Q: What does ωB97M-V//ωB97X-D3(BJ) give for gaseous MgCp(NHtBu) (name: (tert-butylamido)(cyclopentadienyl)magnesium) (remark: not checked against measurements)?
A: The vertical IP is 7.44 eV and the adiabatic ionization potential is 7.19 eV.

Q: What does r²SCAN+rVV10 give for a single Zn adatom at a close-packed step of Ni(100) (remark: this method missed its lab check on barriers)?
A: The hop barrier on the terrace at the top of the step is 0.499 eV, the barrier to adatom hopping along the ascending step edge, on the lower terrace side is 0.375 eV, the step-edge crossing barrier for a downward hop, referenced to the adatom at the upper edge is 0.747 eV, the ES barrier for descent by hopping, E_saddle(step) − E_saddle(terrace) is 0.405 eV, the activation energy for step descent via the exchange mechanism, starting at the upper edge is 0.971 eV and the Ehrlich-Schwoebel (ES) barrier, exchange mechanism, as descent saddle minus terrace saddle is 0.628 eV.